Simulation summary

With PBE+D3(BJ), we obtain for SnPtSe4 (P-3m1) a volume of 23 Å³ per atom.
With RPBE, we obtain for a sheet of Ti2S3Se an electron affinity of 5.8 eV.